Computed values

## Li₄B₃C₅ (Pmm2, orthorhombic)
DFT-r2SCAN results
ratio of the highest to the lowest resistivity by direction in r2SCAN: 14.13
rise of the phonon-limited resistivity with temperature at 300 K: 0.697 % per K